With DFT-r2SCAN, we obtain for Th3P4-type La3Te4(211) a meta-GGA (r2SCAN) adsorption energy for *H of -0.60 eV, an E_ads of OOH (r2SCAN) of 1.032 eV and a r²SCAN adsorption energy difference ΔE_H − ΔE_OOH of -1.63 eV.
With DFT-r2SCAN, we obtain for Nb10C7(10-1) (space group C2/m) (slab: large) a meta-GGA (r2SCAN) adsorption energy for *H of -1.03 eV.
Calculations on Cu3TiS4(100) (space group P-43m) with DFT-r2SCAN yield a meta-GGA (r2SCAN) adsorption energy for *H of -0.41 eV.
With DFT-r2SCAN, we obtain for LuTiGe(001) (space group P4/nmm) a meta-GGA (r2SCAN) adsorption energy for *H of -0.38 eV, a meta-GGA (r2SCAN) adsorption energy for *S of -2.66 eV and a hydrogen adsorption energy minus sulfur adsorption energy with the r2SCAN meta-GGA functional of 2.28 eV.
With DFT-r2SCAN, we obtain for the (01-12) surface of Re4As6Se3 (space group R3m) a meta-GGA (r2SCAN) adsorption energy for *H of -0.32 eV.
With DFT-r2SCAN, we obtain for eta-carbide Mo3Ni3C(111) a meta-GGA (r2SCAN) adsorption energy for *H of -0.83 eV.
Calculations on Ti5CuSn3(10-10) (space group P63/mcm) with DFT-r2SCAN yield a meta-GGA (r2SCAN) adsorption energy for *H of -1.16 eV.
Calculations on LiSc3Te4(100) (space group I4/mmm) with DFT-r2SCAN yield a meta-GGA (r2SCAN) adsorption energy for *H of 0.10 eV.